Within r2SCAN+SOC, V_{Al}⁰ (site 2 of 3) in Y2IrPt3Al4 intermetallic [P-4m2, no. 115] (40-atom supercell) is found to have an average DOS within approximately ±0.4 eV of the Fermi level of 0.490 states/eV per atom. Within r2SCAN+SOC, Te_{S} in famatinite Cu3S4Sb [I-42m, no. 121] (1 of 16 replaced) is found to have an average DOS within approximately ±0.4 eV of the Fermi level of 0.273 states/eV per atom. Within HSE, Li_{Pd} (site 2 of 3) in Zr3Pd4 intermetallic [R-3, no. 148] (1 of 16 replaced) is found to have an average DOS within approximately ±0.4 eV of the Fermi level of 0.523 states/eV per atom. A15 IrNb3 was studied in vdW-DF2, where its average DOS within approximately ±0.4 eV of the Fermi level equals 0.826 states/eV per atom. Within GGA-PBEsol, Lu4NO3 [Pm-3m] is found to have an average DOS within approximately ±0.4 eV of the Fermi level of 0.303 states/eV per atom. Ta4SnC2As [P-6m2] was studied in r²SCAN, where its average DOS within approximately ±0.4 eV of the Fermi level equals 0.373 states/eV per atom. A neutral Ni-on-Zn antisite (next to 4 Fe and 8 Zn) in FeNiZn2 [P4mm] (32-atom cell) was studied in GGA-PBEsol, where its average DOS within approximately ±0.4 eV of the Fermi level equals 0.611 states/eV per atom, its spin polarization P close to the Fermi level equals -20.16 %, its net μ_spin per cell equals 20.89 μB and its maximum atom-resolved spin moment equals 2.360 μB. Within r²SCAN, Hg substituting for Al in Ca2Ni3AlSi4 [P-4m2] (1 in 4) is found to have an average DOS within approximately ±0.4 eV of the Fermi level of 0.388 states/eV per atom. A neutral Zr vacancy in Zr2MoSi6 [C222] (36-atom cell) was studied in rMS-RPBEl, where its average DOS within approximately ±0.4 eV of the Fermi level equals 0.336 states/eV per atom. Within r2SCAN+rVV10, Ta4Al5 intermetallic [I4/mmm, no. 139] is found to have an average DOS within approximately ±0.4 eV of the Fermi level of 0.380 states/eV per atom. VRu8 [I4/mmm] was studied in LDA, where its average DOS within approximately ±0.4 eV of the Fermi level equals 1.168 states/eV per atom. Within r2SCAN+SOC, H_{i}⁰ in sodium iridium lead oxide NaIrPb2O6 [R3, no. 146] (40-atom supercell) is found to have an average DOS within approximately ±0.4 eV of the Fermi level of 0.335 states/eV per atom. Within vdW-DF2, Pt_{Ir} (site 1 of 4) in Sc2HfIr9 intermetallic [P4/mmm, no. 123] (1 of 18 replaced) is found to have an average DOS within approximately ±0.4 eV of the Fermi level of 0.857 states/eV per atom. Cr_{Hf}⁰ in HfCrAl6 intermetallic [P4/mmm, no. 123] (32-atom supercell) was studied in LDA, where its average DOS within approximately ±0.4 eV of the Fermi level equals 0.492 states/eV per atom, its spin polarization P close to the Fermi level equals 10.23 %, its net μ_spin per cell equals 5.536 μB and its maximum atom-resolved spin moment equals 1.667 μB. Li_{Ag} in B2 AgCd (with 25% lithium) was studied in GGA-PBEsol, where its average DOS within approximately ±0.4 eV of the Fermi level equals 0.257 states/eV per atom. CdAuSn [F-43m] was studied in LDA, where its average DOS within approximately ±0.4 eV of the Fermi level equals 0.337 states/eV per atom. Within TM, Ag substituting for Cu in Pt4Cu2Al9 [P-1] (1 in 4) is found to have an average DOS within approximately ±0.4 eV of the Fermi level of 0.217 states/eV per atom. Within optB88-vdW, Sc_{i}⁰ in scandium platinum aluminum silicide Sc2Pt4AlSi3 [P-4m2, no. 115] (40-atom supercell) is found to have an average DOS within approximately ±0.4 eV of the Fermi level of 0.527 states/eV per atom. Within GGA-PBEsol, Pt_{Mg}⁰ in AlCuMg3PtY3 [P3, no. 143] (27-atom supercell) is found to have an average DOS within approximately ±0.4 eV of the Fermi level of 0.700 states/eV per atom. Within r²SCAN, the yttrium nickel selenide Y7Ni2Se2 [Imm2, no. 44] is found to have an average DOS within approximately ±0.4 eV of the Fermi level of 0.807 states/eV per atom. Zr_{Nb} in Nb2Zn3Ga intermetallic [R-3m, no. 166] (1 of 8 replaced) was studied in r²SCAN, where its average DOS within approximately ±0.4 eV of the Fermi level equals 0.436 states/eV per atom. Cu_{Pd} in palladium selenide Pd3Se8 [R-3, no. 148] (1 of 9 replaced) was studied in HSE03, where its average DOS within approximately ±0.4 eV of the Fermi level equals 0.453 states/eV per atom. Within r2SCAN+D3(BJ)-ATM+SOC, V_{La}⁰ (3-fold site) in Ge5La8Sn [I-4, no. 82] (28-atom supercell) is found to have an average DOS within approximately ±0.4 eV of the Fermi level of 0.623 states/eV per atom. A neutral Cu-on-Pd antisite (12-fold site) in Pd5CuAs [P4/mmm] (28-atom cell) was studied in WC, where its average DOS within approximately ±0.4 eV of the Fermi level equals 0.551 states/eV per atom. Within r²SCAN, B_{C} in titanium niobium carbide TiNb4C4 [I4/m, no. 87] (1 of 16 replaced) is found to have an average DOS within approximately ±0.4 eV of the Fermi level of 0.391 states/eV per atom. H_{i}⁰ in C3N2Zr5 [R-3m, no. 166] (40-atom supercell) was studied in HISS, where its average DOS within approximately ±0.4 eV of the Fermi level equals 0.182 states/eV per atom. Sc_{Zr}⁰ in Sc2ZrZn intermetallic [P4/mmm, no. 123] (32-atom supercell) was studied in LDA, where its average DOS within approximately ±0.4 eV of the Fermi level equals 1.110 states/eV per atom. Within LDA, the potassium niobium tin oxide K2NbSnO6 [Fm-3m, no. 225] is found to have an average DOS within approximately ±0.4 eV of the Fermi level of 0.487 states/eV per atom. A neutral Sc-on-Pd antisite (12-fold site) in ScPd5S [P4/mmm] (28-atom cell) was studied in HSE, where its average DOS within approximately ±0.4 eV of the Fermi level equals 0.337 states/eV per atom. A neutral Mn-on-Pt antisite (5-fold site) in Ba2MnPt3Sn4 [P-4m2] (30-atom cell) was studied in LDA, where its average DOS within approximately ±0.4 eV of the Fermi level equals 0.586 states/eV per atom, its spin polarization P close to the Fermi level equals -8.97 %, its net μ_spin per cell equals 14.38 μB and its maximum atom-resolved spin moment equals 3.814 μB. La2PdZn4Ga3 intermetallic [P-4m2, no. 115] was studied in OFR2, where its average DOS within approximately ±0.4 eV of the Fermi level equals 0.447 states/eV per atom. Within r²SCAN, Ge substituting for Al (9-fold site) in LaIrAl6 [P4/mmm] (1 in 24) is found to have an average DOS within approximately ±0.4 eV of the Fermi level of 0.306 states/eV per atom.